Computed values

## Ni₆MnCr (P4/mmm)
PBEsol+SOC results
computed energy band gap: 0.00 eV

## In3Al3As4P2 (Cm), at 0.5 GPa
hybrid DFT (HSE06) results
computed energy band gap: 1.71 eV

## ZnMg₂BN₃ (P6₃/mmc)
hybrid DFT (HSE06) results
computed energy band gap: 2.09 eV

## ReV₂S₆ (Cm), -0.75% axial strain in the [010] direction
DFT (LDA) results
computed energy band gap: 0.00 eV

## Cr₂C (I4/mcm)
MS1 results
computed energy band gap: 0.00 eV

## ordered Cd₀.₄Hg₀.₆Te (I4̄m2)
revTPSS results
computed energy band gap: 0.00 eV

## Ge₂HfCl₇F (Cm)
hybrid DFT (HSE06) results
computed energy band gap: 3.93 eV

## C₈H₂₀AuF₆N₄P (C2/m), at a pressure of 3 GPa
r2SCAN+D3(BJ) results
computed energy band gap: 3.61 eV

## ordered In₀.₆₂₅Ga₀.₃₇₅As (C2/m)
optB86b-vdW results
computed energy band gap: 0.00 eV

## Ga₄Si₂TeSe (I4̄), at a pressure of 4 GPa
WC results
computed energy band gap: 0.66 eV

## Cr₂WNb (Fm3̄m)
DFT (r2SCAN) results
computed energy band gap: 0.00 eV

## SnCdPb₂Te₄ (P2/m)
HSEsol results
computed energy band gap: 0.00 eV